Simulation summary

Q: What does GGA-PBE give for a (11-20)-oriented AuCuSn₂ surface in P-3m1 (4.2 Å film)?
A: The work function Φ is 4.5 eV.

Task: estimate the GGA-PBEsol result for Sb at the Si position in thortveitite (scandium disilicate) (1 in 6).
Answer: total magnetic moment per cell 0.999 Bohr magnetons and largest local magnetic moment (spin contribution) 0.197 Bohr magnetons